Computed values

low quartz (SiO2), C–vacancy defect pair (C_Si–V_Si), charge -3, spin 1/2, about C1 symmetry, nucleus: O with 2 Si at 1.60 to 1.62 Å, part of the defect, 3.67 Å from the atom with the most spin by HSE06 hybrid DFT (remark: HSE06, which gave the structure, may spread the hole too far) -> isotropic ¹⁷O hyperfine coupling a 0.08 MHz, axial ¹⁷O hyperfine coupling b (A∥ = a + 2b) -0.16 MHz, quadrupole coupling eQVzz/h of ¹⁷O -5.74 MHz, field-gradient asymmetry η 0.24, net spin on the atom (in its Voronoi cell) 0.000 electrons
monoclinic HfO2, La–vacancy defect pair (La_Hf–V_O), charge +2, spin 1/2, on the O site with 3 Hf at a mean 2.08 Å, about C1 symmetry, nucleus: O with 2 Hf at 1.98 to 2.17 Å and 1 La at 2.40 Å, 2.39 Å from the atom with the most spin by HSE06 hybrid DFT -> isotropic ¹⁷O hyperfine coupling a -40.3 MHz, axial ¹⁷O hyperfine coupling b (A∥ = a + 2b) -38.9 MHz, quadrupole coupling eQVzz/h of ¹⁷O -4.04 MHz, field-gradient asymmetry η 0.67, net spin on the atom (in its Voronoi cell) 0.236 electrons, net s spin on the atom (in its PAW sphere) 0.007 electrons
alpha-Al2O3 [R-3c], N–vacancy defect pair (N_O–V_O), charge 0, spin 1/2, about C1 symmetry, nucleus: O with 4 Al at 1.85 to 1.98 Å, 1.85 Å from the atom with the most spin by DD-PBE0 on HSE06 geometries -> isotropic ¹⁷O hyperfine coupling a -15.5 MHz, axial ¹⁷O hyperfine coupling b (A∥ = a + 2b) -3.17 MHz, quadrupole coupling eQVzz/h of ¹⁷O 2.30 MHz, net spin on the atom (in its Voronoi cell) 0.023 electrons